crystal  space group  method  result
magnesium vanadium oxide (Mg3VO4)  Cmmm, No. 65  PBEsol+U  electronic part of the relative permittivity (εel) 3.84; ionic dielectric constant 6.18; real part of the refractive index 1.96; n_max − n_min 0.090; below-bandgap Fresnel reflectance 0.105; optical polarizability 8.84 Å³ per formula unit
ZrPtSi  Pnma  r2SCAN meta-GGA  pressure coefficient of the highest-frequency mode 3.6 cm-1/GPa; Grüneisen constant of the highest-frequency vibration 1.87; lowest Grüneisen parameter among modes from 50 cm-1 upward 1.47; B0 196 GPa